First-principles data

| compound | symmetry | system | method | remark | result |
|---|---|---|---|---|---|
| the aqueous reaction Si(OH)3(C≡CH) + HF → C2H2 + SiF(OH)3 | - | undissociated molecules at 1 mol/L in pure water, no explicit solvent | LC-ωPBE-D3(BJ)/SMD//B3LYP-D4 | checked against only a few measurements; the continuum hydrates HF too weakly | Gibbs free energy of reaction at 25 °C -99.8 kJ mol⁻¹ |
| clean platinum (111) surface | - | reaction MoO2Cl2 → MoO2Cl* + Cl*, supercell area of 1.07 nm² | RPBE//r2SCAN+rVV10 | r2SCAN+rVV10 missed its lab check on barriers; a higher saddle may lie on the way; a lower path may exist; its electronic state is in doubt | ΔE_TS (vs. separated reactants) 0.48 eV |
| Al(CH₃)₂F adsorbed on the Rh(111) surface | - | - | r2SCAN+rVV10//rev-vdW-DF2 | the same calculation in rev-vdW-DF2 missed its lab check; some starts fell apart, so it may be short-lived; the slab's lower magnetic state isn't used | adsorption energy (negative values indicate binding) -2.42 eV; ΔE_f [Al(s), CH₄(g), HF(g), H₂(g) reference] -2.42 eV |
| the gas-phase ligand exchange Ir(acac)(cod) + Si2H6 → IrH(cod) + CH3C(O)CHC(CH3)OSiH2SiH3 | - | acac: acetylacetonate, cod: 1,5-cyclooctadiene | PW6B95-D3(BJ)//ωB97X-D3(BJ) | not checked against measurements | ΔH_r(T = 298 K) 155.6 kJ mol⁻¹ |
| beta-Si₃N₄ | No. 176 | germanium–hydrogen defect pair (Ge(Si)–Hᵢ), charge 0, spin 1/2, about Cs symmetry, nucleus: N with 2 Si at 1.72 to 1.73 Å and 1 Ge at 1.88 Å, 1.88 Å from the atom with the most spin, mean of 2 alike | r2SCAN on HSE06 geometries | this charge is never the stable one; in a test radical the isotropic part was over 25% off the all-electron value | isotropic part of the nitrogen-14 hyperfine tensor 12.4 MHz; ¹⁴N dipolar HFCC A_dip (A∥ = A_iso + 2A_dip) 4.43 MHz |
| reduced-density amorphous InGaZnO₄ (ρ = 5.24 g cm⁻³) | - | Ga atom (neighbours O at 1.84, 1.84 and 1.84 Å; H at 1.65 Å; nearest metal Zn at 2.87 Å; 1.65 Å from the defect) at an O vacancy holding one H (charge -1; as H on metal; the missing O was bonded to 1 In, 1 Ga and 1 Zn; nearest metals Ga at 1.8 Å, Zn at 2.1 Å, In at 2.3 Å, Zn at 2.9 Å and Zn at 3.2 Å) | LAK on r2SCAN geometries | such values missed their lab check; a learned potential made the glass; it may ionize in a larger cell; metals trap two of the electrons, and in HSE06 such forms are almost never as stable as charge +1 | ⁷¹Ga quadrupole coupling C_Q (eQV_zz/h) 22.5 MHz; η_Q 0.41 |
| polar orthorhombic (Pca21) Hf0.5Zr0.5O2 with Sn on 18.8% of the cation sites | - | stress-free, one quasi-random Hf13Zr13Sn6O64 cell | r2SCAN+rVV10 | - | ρ 8.084 g/cc; effective IR-active phonon frequency 296 1/cm |
| hydroxylated wz-ZnO(0001) (5.6 μ-OH nm⁻²) | - | surface O atom (bonded to H and 2 Zn; accepting an H bond from O, donating an H bond to O; 0.2 Å above the adsorbate-free surface's top heavy atom; one of 2 alike) beside intact adsorbed EtOH, at a coverage of 0.92/nm² | PBEsol ΔSCF on r2SCAN+rVV10 geometries | the slab has an unscreened polarization field; the slab's own field lowers the top's lines by roughly 0.2 eV against the substrate's; at best metastable, as a reacted form is lower; a bond of the surface opens | oxygen 1s ionisation energy referred to the adsorbate-free surface's vacuum level after calibration against a single measured line 534.06 eV; binding energy offset of the oxygen 1s photoemission peak from the substrate's own peak 0.54 eV |
| non-crystalline Ta₂O₅ | - | reaction Ta-O + HF → Ta-F + H-O of one molecule with one Ta-O bond, at one 1.89 Å bond picked for a low product, with the attacked Ta bonded to 6 O, and the leaving O to 2 Ta at an angle of 151° to the bond, before the molecule comes | r2SCAN+rVV10 | a learned potential made the glass | Bader effective charge of the Ta being attacked 2.96 e; net Bader charge on the departing O -1.18 e |
| gas-phase dissociative electron attachment e⁻ + AlMe3(PMe3) → AlMe3⁻ + PMe3 | - | - | r2SCAN-D4//ωB97X-D3(BJ) | not checked against measurements | E_th (thermochemical, 0 K) 0.91 eV |
| hydrogen interstitial (H_i) in amorphous In-Ga oxide with In:Ga = 1:5 | - | 180-atom supercell, sample 5, E_F at the CBM, referenced to ½H₂ | HSE06 (relaxed in HSE06) | a learned potential made the glass; not checked against measurements | formation energy of the energetically most favourable site, charge +1 -0.48 eV; formation energy at the most stable site in charge state -1 (hydride only at charge -1) 0.33 eV |
| amorphous InGaZnO_x (In/Ga/Zn molar ratio 3/1/1) | - | O atom (neighbours In at 2.13 Å (which has 6 O), Ga at 2.13 Å (5 O), In at 2.16 Å (6 O), In at 2.17 Å (6 O)), quenched, defect-free, sample ID 1, 1 eV broadening applied, energy calibrant: measured ZnO peak | LAK with a full core hole on r2SCAN geometries | not checked against measurements; a learned potential made the glass | peak absorption cross section at the oxygen K edge (1st peak out of 3) 0.94 Mb; peak absorption cross section at the oxygen K edge (2nd peak out of 3) 0.79 Mb; O K-edge XANES peak cross-section (peak 3 of 3) 0.64 Mb |